Computed values

reaction Sc(Me-amd)Cp2(g) + 1/2 Si2H6(g) → ScSi(s) + 5/2 CpH(g) + 3/2 HCN(g) + 11/4 H2(g) + 1/4 N2(g), Me-amd: N,N'-dimethylacetamidinate
functional: optB88-vdW//rev-vdW-DF2
remark: this method missed its lab check, putting depositions too far uphill
ZPE-uncorrected reaction energy (electronic energies only): 5.91 eV
ΔrG at 200 °C, pi = 1 bar for every gas: 1.77 eV
ΔrG at 300 °C, pi = 1 bar for every gas: 1.03 eV
ΔrG at 400 °C, pi = 1 bar for every gas: 0.30 eV

the reaction Co(iPr-amd)2(g) + 2 SiH2Cl2(g) → CoSi2(s) + 2 CH3CH(CH3)NCCH2(g) + 2 CH3CN(g) + C2H4(g) + 3 H2(g) + 4 HCl(g), iPr-amd: N,N'-diisopropylacetamidinate
functional: rev-vdW-DF2
remark: this method missed its lab check, putting depositions too far uphill
ZPE-uncorrected reaction energy (electronic energies only): 7.61 eV
ΔrG at 200 °C, pi = 1 bar for every gas: 0.09 eV
ΔrG at 300 °C, pi = 1 bar for every gas: -1.24 eV
ΔrG at 400 °C, pi = 1 bar for every gas: -2.58 eV

reaction RuCl4(g) + 7/6 Al(CH3)3(g) → RuAl(s) + 1/6 AlCl3(g) + 7/2 CH3Cl(g)
functional: RPBE//rev-vdW-DF2
remark: this method missed its lab check, putting depositions too far uphill
ZPE-uncorrected reaction energy (electronic energies only): -2.65 eV
ΔrG at 200 °C, pi = 1 bar for every gas: -3.09 eV
ΔrG at 300 °C, pi = 1 bar for every gas: -3.20 eV
ΔrG at 400 °C, pi = 1 bar for every gas: -3.29 eV

reaction Co(iPr-dad)2(g) + Al(CH3CH(CH2)CH3)3(g) → CoAl(s) + 3 CH3C(CH2)CH3(g) + 4 CH3CCH(g) + 4 HCN(g) + 15/2 H2(g), iPr-dad: 1,4-diisopropyl-1,4-diazabutadiene
functional: r2SCAN+rVV10//rev-vdW-DF2
remark: this method missed its lab check, putting depositions too far uphill
ZPE-uncorrected reaction energy (electronic energies only): 18.99 eV
ΔrG at 200 °C, pi = 1 bar for every gas: 4.63 eV
ΔrG at 300 °C, pi = 1 bar for every gas: 2.14 eV
ΔrG at 400 °C, pi = 1 bar for every gas: -0.36 eV

reaction 11/5 Ti5Si3(s) + SiH2I2(g) → 19/10 Ti5Si4(s) + TiH2(s) + 1/2 TiI4(g)
functional: optB88-vdW//rev-vdW-DF2
remark: this method missed its lab check, putting depositions too far uphill
ZPE-uncorrected reaction energy (electronic energies only): -2.75 eV
ΔrG at 200 °C, pi = 1 bar for every gas: -2.13 eV
ΔrG at 300 °C, pi = 1 bar for every gas: -2.01 eV
ΔrG at 400 °C, pi = 1 bar for every gas: -1.89 eV

reaction 7 HfSi(s) + SiH3N(CH3)2(g) → 4 HfSi2(s) + 2 HfC(s) + HfN(s) + 9/2 H2(g)
functional: RPBE//rev-vdW-DF2
remark: not checked against measurements
ZPE-uncorrected reaction energy (electronic energies only): -0.63 eV
ΔrG at 200 °C, pi = 1 bar for every gas: -3.18 eV
ΔrG at 300 °C, pi = 1 bar for every gas: -3.54 eV
ΔrG at 400 °C, pi = 1 bar for every gas: -3.92 eV

5 Mo(C6H6)2(g) + 3/2 Si2H6(g) → Mo5Si3(s) + 10 C6H6(g) + 9/2 H2(g)
functional: RPBE//rev-vdW-DF2
remark: this method missed its lab check, putting depositions too far uphill
ZPE-uncorrected reaction energy (electronic energies only): -12.41 eV
ΔrG at 200 °C, pi = 1 bar for every gas: -17.73 eV
ΔrG at 300 °C, pi = 1 bar for every gas: -18.80 eV
ΔrG at 400 °C, pi = 1 bar for every gas: -19.87 eV

reaction 2 Ni(CH2CHCH2)Cp(g) + 101/14 Al(CH3)3(g) → Ni2Al3(s) + 2 Al(CH3)2Cp(g) + 31/14 AlCp(g) + 11/14 H2(g) + 88/7 CH4(g)
functional: rev-vdW-DF2
remark: this method missed its lab check, putting depositions too far uphill
ZPE-uncorrected reaction energy (electronic energies only): -8.26 eV
ΔrG at 200 °C, pi = 1 bar for every gas: -11.22 eV
ΔrG at 300 °C, pi = 1 bar for every gas: -11.82 eV
ΔrG at 400 °C, pi = 1 bar for every gas: -12.39 eV